{"compound": "Pm-3m MgAu(110) on I4/mcm CuAl2(101)", "method": "r2SCAN+rVV10", "work of separation W_sep [J m-2]": 2.10, "d_min (film–substrate) [Å]": 2.46, "Φ(film) − Φ(substrate) [eV]": -0.555}
{"compound": "Sb2S3(101) on Bi2Se3O10(100)", "method": "r2SCAN+rVV10", "work of separation W_sep [J m-2]": 0.322, "d_min (film–substrate) [Å]": 2.68, "interface dipole Δ [eV]": -0.716}
{"compound": "HfTe3(001) on CdCN2(01-12)", "method": "r2SCAN+rVV10", "remark": "this method failed a lab check: work of separation", "work of separation W_sep [J m-2]": 0.367}
{"compound": "BaO(100) on Cu3TaSe4(110), fit 2", "method": "r2SCAN+rVV10", "work of separation W_sep [J m-2]": 0.807, "d_min (film–substrate) [Å]": 1.83, "interface dipole Δ [eV]": -2.20}
{"compound": "Fm-3m NaBr(100) on Fm-3m AgBr(100)", "method": "r2SCAN+rVV10", "work of separation W_sep [J m-2]": 0.565, "d_min (film–substrate) [Å]": 2.93, "interface dipole Δ [eV]": -0.509}
{"compound": "interface between Ca(111) and Ti-terminated Ti3AlC2(0001)", "method": "r2SCAN+rVV10", "work of separation W_sep [J m-2]": 2.10, "W_ad (capped at 2γ_metal) [J m-2]": 1.12, "θ_c [deg]": 0, "interfacial distance [Å]": 2.93}
{"compound": "Pt2B(0001) on Rb2Se3(110)", "method": "r2SCAN+rVV10", "remark": "this method failed a lab check: work of separation", "work of separation W_sep [J m-2]": 0.989}
{"compound": "Nb(110) on tetragonal PbTiO3(100)", "method": "r2SCAN+rVV10", "remark": "this method failed a lab check: work of separation", "work of separation W_sep [J m-2]": 2.32}
{"compound": "BiTaO4(110) on MgSiN2(100)", "method": "r2SCAN+rVV10", "work of separation W_sep [J m-2]": 2.32, "d_min (film–substrate) [Å]": 1.66, "interface dipole Δ [eV]": -0.341}
{"compound": "YbIn(100) on HfRu(100)", "method": "r2SCAN+rVV10", "work of separation W_sep [J m-2]": 3.59, "d_min (film–substrate) [Å]": 2.72, "Φ(film) − Φ(substrate) [eV]": 0.130}
{"compound": "TaB2(10-11) on Cu3Sn(021)", "method": "r2SCAN+rVV10", "work of separation W_sep [J m-2]": 2.21, "d_min (film–substrate) [Å]": 2.09, "Φ(film) − Φ(substrate) [eV]": -0.0288}
{"compound": "Au(111) on MgTe(10-10)", "method": "r2SCAN+rVV10", "remark": "this method failed a lab check: work of separation", "work of separation W_sep [J m-2]": 0.969}
{"compound": "MgAg(111) on Cd(0001)", "method": "r2SCAN+rVV10", "work of separation W_sep [J m-2]": 1.58, "d_min (film–substrate) [Å]": 2.82, "Φ(film) − Φ(substrate) [eV]": 0.0955}
{"compound": "InTaO4(110) on CsS(101)", "method": "r2SCAN+rVV10", "work of separation W_sep [J m-2]": 0.757, "d_min (film–substrate) [Å]": 2.56, "interface dipole Δ [eV]": 2.52}
{"compound": "C2/c ZnSiO3(100) on F-43m BN(111)B", "method": "r2SCAN+rVV10", "work of separation W_sep [J m-2]": 2.56, "d_min (film–substrate) [Å]": 1.50, "interface dipole Δ [eV]": -3.52}
{"compound": "Pt2Si3(10-10) on BaNb4O6(100)", "method": "r2SCAN+rVV10", "work of separation W_sep [J m-2]": 2.28, "d_min (film–substrate) [Å]": 1.73, "Φ(film) − Φ(substrate) [eV]": 1.64}